DFT results

A (102) slab of N2NbRb (space group Pbca) was studied in DFT (r2SCAN), where its surface energy γ equals 1.31 J m⁻².
A (032) slab of Al4W11 (space group P-1) was studied in DFT (r2SCAN), where its surface energy γ equals 2.79 J m⁻².
Within r2SCAN+rVV10, a (0001) slab of K6MnTe4 (space group P6_3mc) is found to have a surface energy γ of 0.35 J m⁻².
Within DFT (r2SCAN), a (141) slab of Ba2GaInO5 (space group Imma) (remark: may be polar) is found to have a surface energy γ of 1.13 J m⁻².